NaAlS2 (R-3m), on the lattice of AgAlS2; r²SCAN+D4 (remark: without LO-TO splitting); highest zone-center phonon: 499 cm-1
Li5InO4 (P2/m, monoclinic); r2SCAN; electron effective mass: 0.55 m_e
InWN3 (P2_1/m, monoclinic); PBEsol; transverse speed of sound in a polycrystal: 2.273 km/s; elastic Debye temperature: 305.6 K
YPdAu4 (F-43m, cubic); HSE06; formation energy: -0.53 eV/atom